| Compound | System | Method | Remark | Mean per-molecule reaction energy (ΔE) [eV] | re-adsorption reaction energy of the least strongly bound molecule [eV] |
|---|---|---|---|---|---|
| amorphous Al2O3 film surface with an areal OH density of 7.2/nm² | full inhibitor layer of butylamine (bound by BuNH2 + OH* → C4H10N* + H2O), 1.11 nm² cell, 3.6 molecules per nm² | ωB97M-V//r2SCAN+rVV10 | r2SCAN+rVV10 missed its lab check on layers' densities and losses; one patch of a glass that a learned potential made; some protons have moved; the full layer is unfavourable at 200 °C and 100 Pa; the slab has a lower form | -0.04 | 0.20 |
| Mo (110), bare | full inhibitor layer of 1,3-dimethylimidazol-2-ylidene (bound by IMe → C5H7N2* + ½ H2), 1.54 nm² cell, 2.6 molecules per nm² | RPBE//r2SCAN+rVV10 | r2SCAN+rVV10 missed its lab check on layers' densities and losses | -0.61 | 0.05 |
| W (110), bare | full inhibitor layer of 1-hexyne (bound by BuCCH → C6H9* + ½ H2), 1.48 nm² cell, 5.4 molecules per nm² | RPBE//r2SCAN+rVV10 | r2SCAN+rVV10 missed its lab check on layers' densities and losses; the full layer's count is a toss-up | -2.08 | -0.21 |
| Cu (100), bare | full inhibitor layer of aniline (bound by aniline → C6H6N* + ½ H2), 1.01 nm² cell, 3.9 molecules per nm² | rev-vdW-DF2//r2SCAN+rVV10 | r2SCAN+rVV10 missed its lab check on layers' densities and losses | -0.51 | -0.56 |